{"formula": "amorphous Sb10Ge9Se81", "xc": "r2SCAN with HSE06's shift", "remark": "a learned potential made the glass", "index of refraction at 1550 nm": 2.775}
{"formula": "non-crystalline TiO2-Al2O3-Nb2O5 (17.9 mol% Al2O3 and 14.6 mol% Nb2O5, balance TiO2)", "xc": "r2SCAN with HSE06's shift", "remark": "a learned potential made the glass", "theoretical Tauc band gap [eV]": 4.06, "index of refraction at 633 nm": 2.213}
{"formula": "amorphous La93Al7 oxide", "xc": "r²SCAN", "remark": "a learned potential made the glass", "static relative permittivity": 25.3}
{"formula": "non-crystalline Te56Ge32Se12", "xc": "r²SCAN", "remark": "a learned potential made the glass", "static relative permittivity": 20.6}
{"formula": "non-crystalline Se85As15", "xc": "HSE", "remark": "a learned potential made the glass", "theoretical bandgap without tail states [eV]": 2.14}
{"formula": "amorphous Zn22Ti5Te73 oxide", "xc": "r²SCAN", "remark": "a learned potential made the glass", "static relative permittivity": 21.1}
{"formula": "non-crystalline Si0.95Zr0.05O0.43N1.05", "xc": "r2SCAN+rVV10", "remark": "a learned potential made the glass", "ρ [g/cm^3]": 3.084, "elastic modulus (E) [GPa]": 202, "average coordination number of the cations": 4.10, "mean bond distance [Å]": 1.749, "ΔE_form [eV atom⁻¹]": -1.57}
{"formula": "non-crystalline PbO-doped TeO2 (10 mol% PbO)", "xc": "r2SCAN+rVV10", "remark": "a learned potential made the glass", "ρ [g/cm^3]": 5.841, "elastic modulus (E) [GPa]": 42.0, "average coordination number of the cations": 4.27, "mean bond distance [Å]": 2.061, "ΔE_form [eV atom⁻¹]": -1.11}
{"formula": "non-crystalline MgO/Y2O3-doped SiO2 (10.7 mol% MgO and 7 mol% Y2O3)", "xc": "r2SCAN with HSE06's shift", "remark": "a learned potential made the glass", "theoretical Tauc band gap [eV]": 6.66, "index of refraction at 633 nm": 1.566}
{"formula": "amorphous Al79La16Ti5 oxide", "xc": "r²SCAN", "remark": "a learned potential made the glass", "static relative permittivity": 12.7}
{"formula": "a-Fe59Si19B15Zr7", "xc": "r²SCAN", "remark": "a learned potential made the glass", "ρ [g/cm^3]": 6.630, "mean coordination number ⟨r⟩": 11.7, "mean bond distance [Å]": 2.526, "ΔE_form [eV atom⁻¹]": -0.129}
{"formula": "non-crystalline Se53Ge25Te14Si8", "xc": "r²SCAN", "remark": "a learned potential made the glass", "static relative permittivity": 10.8}
{"formula": "non-crystalline HfO2-MgO-Nb2O5-Al2O3 (20.8 mol% MgO, 5.5 mol% Nb2O5 and 3.8 mol% Al2O3, balance HfO2)", "xc": "r²SCAN", "remark": "a learned potential made the glass", "static relative permittivity": 18.8}
{"formula": "non-crystalline Si0.48N0.1H0.42 (ρ = 2.176 g/cm³)", "xc": "r2SCAN+rVV10", "remark": "a learned potential made the glass", "elastic modulus (E) [GPa]": 82.5, "mean bond distance [Å]": 2.136, "ΔE_form [eV atom⁻¹]": -0.0259, "P [GPa]": 6.9}
{"formula": "non-crystalline GeO2-ZnO-HfO2 (30 mol% ZnO and 18 mol% HfO2, balance GeO2)", "xc": "r2SCAN+rVV10", "remark": "a learned potential made the glass", "ρ [g/cm^3]": 5.677, "elastic modulus (E) [GPa]": 91.5, "average coordination number of the cations": 4.75, "mean bond distance [Å]": 1.918, "ΔE_form [eV atom⁻¹]": -2.10}
{"formula": "non-crystalline HfO2-SiO2-Al2O3 (29.2 mol% SiO2 and 8.1 mol% Al2O3, balance HfO2)", "xc": "r2SCAN+rVV10", "remark": "a learned potential made the glass", "ρ [g/cm^3]": 6.528, "elastic modulus (E) [GPa]": 113, "average coordination number of the cations": 5.33, "mean bond distance [Å]": 1.967, "ΔE_form [eV atom⁻¹]": -3.40}
{"formula": "non-crystalline P2O5-doped SiO2 (10.5 mol% P2O5)", "xc": "r²SCAN", "remark": "a learned potential made the glass", "static relative permittivity": 4.05}
{"formula": "amorphous Sn46Mg21Ga18In15 oxide", "xc": "r²SCAN", "remark": "a learned potential made the glass", "static relative permittivity": 13.2}
{"formula": "amorphous Al47Ti30Hf15Lu8 oxide", "xc": "r²SCAN", "remark": "a learned potential made the glass", "static relative permittivity": 16.4}
{"formula": "non-crystalline La2O3-ZrO2-HfO2 (39.9 mol% La2O3 and 19.6 mol% HfO2, balance ZrO2)", "xc": "r2SCAN+rVV10", "remark": "a learned potential made the glass", "ρ [g/cm^3]": 6.453, "elastic modulus (E) [GPa]": 101, "average coordination number of the cations": 6.59, "mean bond distance [Å]": 2.344, "ΔE_form [eV atom⁻¹]": -3.73}
{"formula": "non-crystalline Zr0.35Hf0.34Lu0.31O0.76N0.73", "xc": "r2SCAN with HSE06's shift", "remark": "a learned potential made the glass", "theoretical Tauc band gap [eV]": 3.12, "index of refraction at 633 nm": 2.473}
{"formula": "non-crystalline Al2O3-ZrO2-SiO2 (36.9 mol% ZrO2 and 9.2 mol% SiO2, balance Al2O3)", "xc": "r2SCAN with HSE06's shift", "remark": "a learned potential made the glass", "theoretical Tauc band gap [eV]": 5.51, "index of refraction at 633 nm": 1.799}
{"formula": "non-crystalline HfO2-Sc2O3-Y2O3 (30.6 mol% Sc2O3 and 8.3 mol% Y2O3, balance HfO2)", "xc": "r2SCAN+rVV10", "remark": "a learned potential made the glass", "ρ [g/cm^3]": 6.686, "elastic modulus (E) [GPa]": 136, "average coordination number of the cations": 6.15, "mean bond distance [Å]": 2.133, "ΔE_form [eV atom⁻¹]": -3.77}
{"formula": "amorphous Sb51S49", "xc": "r2SCAN+rVV10", "remark": "a learned potential made the glass", "ρ [g/cm^3]": 4.539, "elastic modulus (E) [GPa]": 22.0, "mean coordination number ⟨r⟩": 2.58, "mean bond distance [Å]": 2.591, "ΔE_form [eV atom⁻¹]": -0.132}